DFT results

Compound & System & Functional & Remark & Activation energy of the vacancy hop relative to Ti's own (barrier difference less binding) [eV] \\
\hline
Sn on Ti's site in amorphous TiB2 & mean over sites & PBEsol on r2SCAN geometries & not checked against measurements; a learned potential made the glass; other atoms move most in some hops; some hops end in hardly any well; some hops differ from the host atom's; sites were chosen for an easy hop of the host's atom & -1.15 \\
Re_Ti substitutional defect in amorphous Ti42Si8N50 & arithmetic mean over sites & RPBE on r2SCAN geometries & not checked against measurements; a learned potential made the glass; the electronic state varies in some hops; other atoms move most in some hops; sites were chosen for an easy hop of the host's atom & 0.27 \\
Zn_Ti substitutional defect in amorphous Ru50Ti50 & arithmetic mean over sites & DFT (r2SCAN) & this method missed its lab check; a learned potential made the glass; only 1 site gave a value; sites were chosen for an easy hop of the host's atom & -0.05 \\